First-principles data

Calculations on Ba1 O9 Si3 Sn1 [#188] (at T = 600 K) with DFT (r2SCAN) yield a median phonon mean free path for heat conduction of 11 nm, a median vg of heat-carrying phonons of 3.0 km/s and a median τph (heat carriers) of 4.3 ps.
Calculations on ordered Cd0.5Zn0.5Te [#8] (at T = 300 K) with r2SCAN+rVV10 yield a median phonon mean free path for heat conduction of 78 nm, a median vg of heat-carrying phonons of 1.6 km/s and a median τph (heat carriers) of 50 ps.
With DFT (r2SCAN), we obtain for ordered Ge0.5Si0.5O2 [#152] (at T = 600 K) a median phonon mean free path for heat conduction of 18 nm, a median vg of heat-carrying phonons of 3.3 km/s and a median τph (heat carriers) of 5.2 ps.
Calculations on Ge2 O6 Sn1 Zn1 [#15] (at T = 300 K) with DFT (r2SCAN) yield a median phonon mean free path for heat conduction of 1.7 nm, a median vg of heat-carrying phonons of 1.8 km/s and a median τph (heat carriers) of 1.0 ps.